| compound | system | functional | remark | Ga 1s binding energy shift in the initial-state approximation, relative to the Ga mean in the pristine film [eV] | Ga 1s binding energy shift without final-state effects, relative to the same atom in the absence of the defect [eV] |
|---|---|---|---|---|---|
| amorphous In-Ga-O with In:Ga = 1:2 | Ga atom (bonded to 4 O; 3.51 Å from the defect) at an O vacancy with one H 2.3 Å away (charge -1; as H on metal; the missing O was bonded to 1 In and 3 Ga; the metals nearest to the vacant site are Ga at 1.6 Å, Ga at 1.7 Å, Ga at 2.3 Å, In at 2.7 Å and Ga at 3.3 Å) | r2SCAN | not checked against measurements; a learned potential made the glass; metals trap two of the electrons, and in HSE06 such forms are almost never as stable as charge +1; without the cell's charged background, about 0.2 eV higher per unit of positive charge; with the core hole its sign may differ | -0.25 | -0.17 |